First-principles data

Calculations on tetragonal (P42/nmc) ZrO2 with Lu on 6.25% of the cation sites and compensating vacancies on 1.56% of the O sites (clamped to the polar phase's (111) plane at +2% biaxial strain, in its own lowest orientation, one quasi-random Zr30Lu2O63 cell) with DFT-LDA (remark: the same calculation in r2SCAN+rVV10 missed its lab check) yield an energy difference from the polar Pca2_1 film, E − E_film(Pca2_1) of -12.5 meV per formula unit.